Computed values

formula	case	method	remark	result
dissociation of adsorbed CH₂N into CH₂* and N* on Si-terminated Mo₅Si₃(110)	-	harmonic transition-state theory on rev-vdW-DF2	this method missed its lab check on barriers	200 °C forward rate constant, log10(k/s⁻¹) -1.6; 300 °C forward rate constant, log10(k/s⁻¹) 1.0; 400 °C forward rate constant, log10(k/s⁻¹) 2.8; log10 kb (s⁻¹ per site, unit coverages) at 300 °C -0.6
surface reaction CH₃CH* + O* ⟶ CH₂CH* + OH* on the Rh(211) slab	-	harmonic transition-state theory on optB88-vdW//rev-vdW-DF2	the same calculation in rev-vdW-DF2 missed its lab check on barriers	lg(kf/s⁻¹) at 200 °C, site-normalised, unit coverages 1.9; lg(kf/s⁻¹) at 300 °C, site-normalised, unit coverages 3.6; lg(kf/s⁻¹) at 400 °C, site-normalised, unit coverages 4.9; log10 kb (s⁻¹ per site, unit coverages) at 300 °C 1.4
dissociation of adsorbed AlH₃F into AlH₂F* and H* on Al-terminated Al₃Ti(110)	-	harmonic transition-state theory on r2SCAN+rVV10//rev-vdW-DF2	the same calculation in rev-vdW-DF2 missed its lab check on barriers	200 °C forward rate constant, log10(k/s⁻¹) 12.9; 300 °C forward rate constant, log10(k/s⁻¹) 12.9; 400 °C forward rate constant, log10(k/s⁻¹) 12.9; log10 kb (s⁻¹ per site, unit coverages) at 300 °C 12.0
Mo(NH₂)(CO)* → Mo(CO)* + NH₂* on the Mo/N-terminated β-Mo₂N(001) surface	-	harmonic transition-state theory on r2SCAN+rVV10//rev-vdW-DF2	the same calculation in rev-vdW-DF2 missed its lab check on barriers	200 °C forward rate constant, log10(k/s⁻¹) 1.2; 300 °C forward rate constant, log10(k/s⁻¹) 3.3; 400 °C forward rate constant, log10(k/s⁻¹) 4.8; log10 kb (s⁻¹ per site, unit coverages) at 300 °C 10.0
reaction Ru(EtCp)2* → Ru(EtCp)* + (EtCp)* on Ru(0001) precovered with 10.1 H per nm²	1.59 nm² cell	harmonic transition-state theory on rev-vdW-DF2	this method missed its lab check on clean surfaces' barriers; the search may have missed a lower arrangement of the layer; DFT didn't follow the whole path; may be too fast, as any rise to the separated fragments isn't counted	200 °C forward rate constant, log10(k/s⁻¹) -1.7; 300 °C forward rate constant, log10(k/s⁻¹) 0.9; 400 °C forward rate constant, log10(k/s⁻¹) 2.7
Al(CH₃)₃* + MoO₂Cl₂* → Al(CH₃)₃Cl* + MoO₂Cl* on Mo(111)	-	harmonic transition-state theory on RPBE//rev-vdW-DF2	only an estimate, as no saddle converged	lg(kf/s⁻¹) at 200 °C, site-normalised, unit coverages -14.5; lg(kf/s⁻¹) at 300 °C, site-normalised, unit coverages -9.8; lg(kf/s⁻¹) at 400 °C, site-normalised, unit coverages -6.4; log10 kb (s⁻¹ per site, unit coverages) at 300 °C -4.5
decomposition of the OH adsorbate to H and O adatoms on mixed Al/Ni-terminated NiAl(110)	-	harmonic transition-state theory on r2SCAN+rVV10//rev-vdW-DF2	the same calculation in rev-vdW-DF2 missed its lab check on barriers	200 °C forward rate constant, log10(k/s⁻¹) 3.9; 300 °C forward rate constant, log10(k/s⁻¹) 5.4; 400 °C forward rate constant, log10(k/s⁻¹) 6.5; log10 kb (s⁻¹ per site, unit coverages) at 300 °C 1.1
elementary step CH₄* → CH₃* + H* at the Al/Sc-terminated (111) surface of Al₃Sc	-	harmonic transition-state theory on rev-vdW-DF2	this method missed its lab check on barriers	200 °C forward rate constant, log10(k/s⁻¹) -1.0; 300 °C forward rate constant, log10(k/s⁻¹) 1.2; 400 °C forward rate constant, log10(k/s⁻¹) 2.7; log10 kb (s⁻¹ per site, unit coverages) at 300 °C 2.8; log10 of the reactive sticking probability at 300 °C -10.5
conversion of the ring species cyclo[CH₂CH₂CH₂CH₂CH₂CH]* to cyclo[CH₂CH₂CH₂CH₂CHCH]* with release of H* onto Ir(211)	-	harmonic transition-state theory on r2SCAN+rVV10//rev-vdW-DF2	the same calculation in rev-vdW-DF2 missed its lab check on barriers	200 °C forward rate constant, log10(k/s⁻¹) 12.3; 300 °C forward rate constant, log10(k/s⁻¹) 12.4; 400 °C forward rate constant, log10(k/s⁻¹) 12.6; log10 kb (s⁻¹ per site, unit coverages) at 300 °C 3.8
reaction cyclo[CH(SiCl)CHCHCHCH]* → cyclo[CH(Si)CHCHCHCH]* + Cl* on Si-terminated TiSi(210) (axes b < c < a)	-	harmonic transition-state theory on r2SCAN+rVV10//rev-vdW-DF2	the same calculation in rev-vdW-DF2 missed its lab check on barriers	200 °C forward rate constant, log10(k/s⁻¹) 9.7; 300 °C forward rate constant, log10(k/s⁻¹) 10.3; 400 °C forward rate constant, log10(k/s⁻¹) 10.7; log10 kb (s⁻¹ per site, unit coverages) at 300 °C 11.7
reaction Rh(Cp)* → Rh(cyclo[CCHCHCHCH])* + H* on Al/Rh-terminated RhAl(110)	-	harmonic transition-state theory on r2SCAN+rVV10//rev-vdW-DF2	the same calculation in rev-vdW-DF2 missed its lab check on barriers	200 °C forward rate constant, log10(k/s⁻¹) -0.5; 300 °C forward rate constant, log10(k/s⁻¹) 1.8; 400 °C forward rate constant, log10(k/s⁻¹) 3.4; log10 kb (s⁻¹ per site, unit coverages) at 300 °C 7.0
the reaction WOCl4* + SiH3* → WOCl3* + SiH3Cl* on W(110)	-	harmonic transition-state theory on RPBE//rev-vdW-DF2	-	lg(kf/s⁻¹) at 200 °C, site-normalised, unit coverages 6.8; lg(kf/s⁻¹) at 300 °C, site-normalised, unit coverages 7.9; lg(kf/s⁻¹) at 400 °C, site-normalised, unit coverages 8.6; log10 kb (s⁻¹ per site, unit coverages) at 300 °C 0.1
reaction acac* → CH3C(O)CC(CH3)O* + H* on Al-terminated RuAl(100)	acac: acetylacetonate	harmonic transition-state theory on optB88-vdW//rev-vdW-DF2	the same calculation in rev-vdW-DF2 missed its lab check on barriers	200 °C forward rate constant, log10(k/s⁻¹) 4.3; 300 °C forward rate constant, log10(k/s⁻¹) 6.1; 400 °C forward rate constant, log10(k/s⁻¹) 7.4; log10 kb (s⁻¹ per site, unit coverages) at 300 °C 3.8
loss of one H atom from adsorbed CH₃C(CH)(CH₃)NH₂ to the Ni(111) surface, leaving CH₃C(C)(CH₃)NH₂* and H*	-	harmonic transition-state theory on RPBE//rev-vdW-DF2	-	200 °C forward rate constant, log10(k/s⁻¹) 9.5; 300 °C forward rate constant, log10(k/s⁻¹) 10.1; 400 °C forward rate constant, log10(k/s⁻¹) 10.6; log10 kb (s⁻¹ per site, unit coverages) at 300 °C 7.7
the reaction HCN* → CH* + N* on Si-terminated hexagonal MoSi2(10-11)	-	harmonic transition-state theory on RPBE//rev-vdW-DF2	a much lower path may exist	200 °C forward rate constant, log10(k/s⁻¹) -2.7; 300 °C forward rate constant, log10(k/s⁻¹) 0.2; 400 °C forward rate constant, log10(k/s⁻¹) 2.2; log10 kb (s⁻¹ per site, unit coverages) at 300 °C -0.2; log10 of the reactive sticking probability at 300 °C -7.8
reaction Ta((CH3)3CN)(N(CH3)2)(NH3)* → Ta((CH3)3CN)(HN(CH3)2)(NH2)* on N-terminated ε-TaN(10-11)	-	harmonic transition-state theory on rev-vdW-DF2	this method missed its lab check on barriers	200 °C forward rate constant, log10(k/s⁻¹) -1.5; 300 °C forward rate constant, log10(k/s⁻¹) 1.1; 400 °C forward rate constant, log10(k/s⁻¹) 2.8; common logarithm of the rate constant of the back reaction in s⁻¹ at 300 °C 0.0